Calculated properties

We ran harmonic transition-state theory on rev-vdW-DF2 on the step HCOOH* → HCOO* + H* on p-cymene-precovered Ru(10-15) (0.6 p-cymene/nm²) (1.69 nm² cell, cymene: p-cymene) (remark: this method missed its lab check on clean surfaces' barriers; the search may have missed a lower arrangement of the layer; any barrier to entering the layer is left out) and found that its common logarithm of the reaction probability per surface collision from the gas phase at 300 °C, layer blocking not included is 0.0.

When the reaction MoH2(EtCp)2* → MoH(EtCp)2* + H* on Mo(110) precovered with 9.1 O per nm² (1.75 nm² cell) is calculated with harmonic transition-state theory on r2SCAN+rVV10//rev-vdW-DF2 (remark: the same calculation in rev-vdW-DF2 missed its lab check on clean surfaces' barriers; may be too fast, as any rise to the separated fragments isn't counted), the common logarithm of the reaction probability per surface collision from the gas phase at 300 °C, layer blocking not included is 0.0.

When the elementary step (CH3)2NNH2* → N(CH3)2* + NH2* on Ir(111) at an Cl precoverage of 7.8 nm⁻² (1.03 nm² cell) is calculated with harmonic transition-state theory on rev-vdW-DF2 (remark: this method missed its lab check on clean surfaces' barriers; the barrier may be too high, as the path starts above the reactants' lowest state; the saddle has no imaginary mode on a rigid slab; the layer rearranges into a higher form than its reference, and a lower one may exist; the search may have missed a lower arrangement of the layer; any barrier to entering the layer is left out; may be too fast, as any rise to the separated fragments isn't counted), the common logarithm of the reaction probability per surface collision from the gas phase at 300 °C, layer blocking not included is -7.6.

We ran harmonic transition-state theory on rev-vdW-DF2 on the reaction HCOOH* → COOH* + H* on Rh(211) precovered with 2.8 CH2CHCH2 per nm² (1.07 nm² cell) (remark: this method missed its lab check on clean surfaces' barriers; the layer rearranges into a higher form than its reference, and a lower one may exist; any barrier to entering the layer is left out) and found that its common logarithm of the reaction probability per surface collision from the gas phase at 300 °C, layer blocking not included is -0.9.